Calculated properties

Si(111) with one H on each top Si atom, etch step (*Si)SiH2Cl + H2O(g) → *SiH + SiH2Cl(OH)(g) (H2O breaking the last Si-Si back bond), 1.15 nm² surface cell | ωB97M-V//r²SCAN+rVV10 with a CCSD(T) cluster correction (remark: not checked against measurements) | adsorption energy before reaction (negative if bound): -0.20 eV | reaction energy (from the separated reactants to the separated products): -0.65 eV | reaction energy (from the separated reactants to the adsorbed products, before desorption): -0.88 eV | desorption energy of the gaseous product: 0.23 eV
a-SiO2 with 1.4 free OH/nm², ligand transfer O* + Hacac → O-H* + acac*, which hands acac to a top Si atom (originally bonded to 4 O), 1.45 nm² surface cell | ωB97M-V//r²SCAN+rVV10 (remark: not checked against measurements; one patch of a glass that a learned potential made; the site is in a strained three-membered ring; the surface is metastable, as it has a lower form) | adsorption energy before reaction (negative if bound): -1.70 eV | reaction energy (from the separated reactants to the product): -1.25 eV | reaction energy (from the separated reactants to the product, in the surface's lowest form found): -1.59 eV
Cl-covered Si(001)-2×1, reaction GeH4(g) + Cl* → GeH3* + HCl(g) (exchange with a surface group; the two bonds swap partners) at a surface Ge atom next to Si, 2.36 nm² cell | rev-vdW-DF2//r²SCAN+rVV10 (remark: not checked against measurements) | adsorption energy before reaction (negative if bound): -0.13 eV | reaction energy (from the separated reactants to the separated products): 0.07 eV | reaction energy (from the separated reactants to the adsorbed products, before desorption): 0.24 eV
hydroxylated wurtzite ZnO(0001), with 5.6 bridging OH per nm², reaction O-ZnEt* + O3 → O-Zn(OOOEt)* (oxidant's insertion; following O-H* + ZnEt2 → O-ZnEt* + C2H6; the grafted Zn is bonded to one O and one OH of the surface), 1.08 nm² cell | HSE06-D3(BJ)//r²SCAN+rVV10 (remark: not checked against measurements; an electron probably moves on adsorption; its electronic state is in doubt; the polar slab has an unscreened field; the surface has already gained unpaired spins) | adsorption energy before reaction (negative if bound): -1.24 eV
otherwise H-covered Ge(001)-2×1, reaction SiH3Cl(g) → SiH2Cl* + H* (dissociative adsorption) at the two atoms of one dimer (bare Ge and bare Ge), 2.56 nm² cell | HSE06-D3(BJ)//r²SCAN+rVV10 with a ωB97M-V cluster correction (remark: not checked against measurements) | adsorption energy before reaction (negative if bound): -0.52 eV | reaction energy (from the separated reactants to the product): -1.84 eV